Q: What does rev-vdW-DF2//r²SCAN+rVV10 give for the reaction MoCl5 → MoCl4(CH3)* + Cl* (in which the surface's Si-C bond parts, with what it took from the surface in brackets) on noncrystalline SiO2 with a surface Si-CH3 concentration of 4.1 per nm² (slab cell with a surface area of 1.45 nm²) (remark: r2SCAN+rVV10 missed its lab check on barriers; may include the release of crowding strain; one patch of a glass that a learned potential made; the slab may have a lower form)?
A: The activation barrier from the adsorbed state is 2.13 eV and the transition-state energy relative to the separated reactants is 1.66 eV.

Q: What does rev-vdW-DF2 with spin-orbit coupling give for a 4-layer stack of InSe in AbbA CaaC AccA CbbC stacking (stacking sequence read from the bottom up, capital letters denote anions) (remark: not checked against measurements)?
A: The highest valence-band energy minus the top-side vacuum energy, at 0.12 of the way from the Γ point to the K point is -5.621 eV, the contribution of layer 1 from the bottom to the valence band maximum is 18 %, the contribution of layer 2 from the bottom to the valence band maximum is 32 %, the contribution of layer 3 from the bottom to the valence band maximum is 32 %, the contribution of layer 4 from the bottom to the valence band maximum is 18 % and the E_C(Γ) − E_vac,top is -5.020 eV.

Q: What does PBEsol ΔSCF on r²SCAN+rVV10 geometries give for a Si atom (bonded to 3 Cl and Si) of intact adsorbed Si2Cl6 on β-Si3N4(0001) termination carrying 6.0 NH2 + 6.0 NH per nm² (adsorbed at an areal density of 0.67/nm²) (remark: its lab check passed, but had no case like this)?
A: The binding energy E_b of the silicon 2p3/2 level with respect to the vacuum level of the surface without adsorbates (calibrated to one measured line) is 106.53 eV and the Si 2p3/2 binding energy shift relative to the substrate peak is 1.98 eV.

Q: What does HSE06 on r²SCAN+rVV10 geometries give for layered hexagonal ZnO, held flat (in-plane lattice fixed to that of wurtzite (0001) at -1% biaxial strain) (remark: this method missed its lab check)?
A: The calculated band gap is 2.86 eV.

Task: estimate the r²SCAN+rVV10 result for a surface P atom (bonded to 3 In, and to Hf of the adsorbate; 0.4 Å below the adsorbate-free surface's top heavy atom) beside intact adsorbed HfCl4 on InP(110) (clean surface) (adsorbed at an areal density of 0.68/nm²).
Answer: shortest P–In bond length 2.56 Å, maximum P–In bond length 2.61 Å and length of the P-Hf bond to the adsorbed species 2.53 Å

Q: What does transition-state theory on HSE06-D3(BJ)//r²SCAN+rVV10 give for MoO2Br2 adsorbed on hydroxylated monoclinic ZrO2(-111), with 4.5 bridging OH per nm² (1.33 nm² cell) (remark: not checked against measurements; includes a rearrangement of the surface; the adsorbed molecule has a nearly broken bond)?
A: The Arrhenius activation energy E_a,des for desorption of the intact molecule, T = 250 °C is 2.85 eV, the base-10 logarithm of the rate constant for desorption of the intact molecule in s⁻¹ at 150 °C is -15.8, the base-10 logarithm of the rate constant for desorption of the intact molecule in s⁻¹ at 250 °C is -9.3, the base-10 logarithm of the rate constant for desorption of the intact molecule in s⁻¹ at 350 °C is -4.9 and the base-10 logarithm of the rate constant for desorption of the intact molecule in s⁻¹ at 450 °C is -1.8.

Task: estimate the DFT (r2SCAN) result for an O atom (bonded to 2 In and 2 Zn; 2.63 Å from the defect) at an O vacancy (charge +2; the missing O was bonded to 3 In and 1 Zn; nearest metals In at 2.1 Å, In at 2.2 Å, Zn at 2.4 Å, In at 2.8 Å and Zn at 3.5 Å) in amorphous In-Ga-Zn oxide (In:Ga:Zn = 1:1:2) (remark: not checked against measurements; a learned potential made the glass; includes a lasting rearrangement of the glass; without the cell's charged background, about 0.2 eV higher per unit of positive charge; with the core hole its sign may differ).
Answer: O 1s binding energy shift without final-state effects, relative to the O average in the defect-free film 0.46 eV and initial-state chemical shift of the O 1s XPS binding energy from the same atom's defect-free value 0.22 eV

Q: What does DFT (r2SCAN) give for an O atom (bonded to 4 In; 3.01 Å from the defect) at an O vacancy holding two H (charge +2; as one H on metal and a hydroxyl; the missing O was bonded to 4 In; nearest metals In at 2.1 Å, In at 2.5 Å, In at 2.8 Å, In at 2.9 Å and In at 3.5 Å) in amorphous In2O3 (remark: such values missed their lab check; a learned potential made the glass)?
A: The nuclear quadrupole coupling constant C_Q of ¹⁷O is 0.98 MHz and the quadrupole asymmetry parameter η is 0.46.